First-principles data

Compound & System & Functional & Remark & Result \\
\hline
O vacancy near the interface of HfO2/SiO2 on Si(001) (model 2) & 1.0 Å into amorphous SiO$_2$ from interface 1, the upper Si(001) face against SiO$_2$ & HSE06 & one site in one model; a metastable level; this method missed its lab check & transition level above valence band of Si (+2/+1) 0.22 eV \\
regular Si-Si bond near the interface of SiO$_2$ on Si(001) after nitridation of the SiO$_2$, with 2 Cl atoms added & depth in Si = 1.2 Å, relative to interface 1 & HISS & one site in one model; a metastable level in HSE06; includes a wider rearrangement of the stack; the defect moves or rebonds away from this site; the same calculation in HSE06 missed its lab check & transition level above valence band of Si (+2/+1) 0.74 eV \\
Si(001) surface covered with Si$_4$O$_5$N$_2$ & Si dangling bond (backed by three Si, a model of the Pb1 centre) with Al in place of the Si near the interface, depth in Si = 1.1 Å, relative to interface 2 & HSE06 & one site in one model; this method missed its lab check & transition level above valence band of Si (+2/0) 0.37 eV \\
Si monovacancy near the interface between Si$_3$N$_4$ and Si(001) & Si side of interface 1, 9.3 Å in, site bound to 4 Si & HISS & one site in one model; the defect moves or rebonds away from this site; the carrier is trapped on other atoms nearby; the same calculation in HSE06 missed its lab check & transition level above valence band of Si (-1/-2) 1.36 eV \\
N on Si's site near the interface of Si2N2O on Si(001) & 3.9 Å into the Si from interface 1 & HISS & one site in one model; the same calculation in HSE06 missed its lab check & transition level above valence band of Si (0/-1) 1.10 eV \\
interstitial H near the interface of Hf0.5Zr0.5O2/SiO2 on Si(001) & 3.1 Å into the amorphous Hf0.5Zr0.5O2 from interface 2, the first interface of SiO2 with Hf0.5Zr0.5O2, bonded to 1 O at charge +1, bonded to 2 Hf + 1 Zr at charge -1 & TASK & one site in one model; the same calculation in HSE06 missed its lab check & transition level above valence band of Si (+1/-1) 0.43 eV \\
interstitial H near the interfaces of the Si(001)/SiO$_2$/ZrO$_2$ stack & interface 2, first SiO$_2$/ZrO$_2$ contact, site 2.1 Å inside a-SiO$_2$, coordinated by 1 O at q = +1, by 1 Zr at q = -1 & HSE06 & one site in one model; one charge is only metastable; this method missed its lab check & transition level above valence band of Si (+1/0) 2.65 eV; transition level below conduction band of Si (+1/0) -1.52 eV; transition level above valence band of amorphous SiO2 (+1/0) 6.28 eV; transition level below conduction band of amorphous SiO2 (+1/0) 1.19 eV; transition level above valence band of amorphous ZrO2 (+1/0) 5.74 eV; transition level below conduction band of amorphous ZrO2 (+1/0) -0.68 eV \\
an O vacancy with added 2 H near the interface of HfO2 on Si(001) & 6.5 Å into the amorphous HfO2 from interface 1, the upper (001) face of Si against HfO2 & HSE06 & one site in one model; a metastable level; the passivant doesn't stay bonded at the defect; an unsure charge correction; its depth differs with its charge; this method missed its lab check & transition level above valence band of Si (+4/+3) 0.61 eV \\